monoclinic PdSbAs2 in C2/m / r²SCAN / DOS at EF with SOC: 0.34 per eV per atom
monoclinic Li-Mg compound Li5Mg7 in C2/m / r²SCAN / unscreened Drude plasma energy: 5.78 eV / minimum principal-axis bare plasma energy ħω_p,min: 5.53 eV / lowest plasmon energy: 10.17 eV / Q_LSP (−ε′/ε″) at 633 nm: 0.97 / solar absorptance of an opaque sample: 23 % / T_vis of a 10 nm film: 21 %
hexagonal Ti-Ta-Zn compound Ti2TaZn6 in P6/mmm / r²SCAN / total magnetic moment per atom: 0.0 Bohr magnetons per atom
trigonal Er2CI2 in P-3m1 / r²SCAN+rVV10 / average electron effective mass: 0.48 m_0